Simulation summary

crystal, symmetry, case, method, remark, formation enthalpy [eV]
monoclinic ZnLiCl3, C2/m, "neutral Xe_{i}, supercell size: 30 atoms, reference: pure elements", DFT-LDA, doubtful: it includes the strain energy of another functional's geometry, 1.35